Simulation summary

Formula & Case & Theory & r(Ga–Cl) (newly formed bond, product) [Å] & r(N–H) (newly formed bond, product) [Å] \\
\hline
(10$\bar{1}$0) surface of GaN with one NH$_{2}$ bonded to each outermost gallium atom and one H to each outermost nitrogen atom & etch step *Ga + *NH + HCl(g) + H2O(g) → *Ga-Cl + *NH-H + H2O(g) (HCl splitting its H-Cl bond over Ga and NH, with H2O as the proton's relay), periodic slab with a lateral area of 0.99 nm² & r²SCAN+rVV10 & 2.45 & 1.02 \\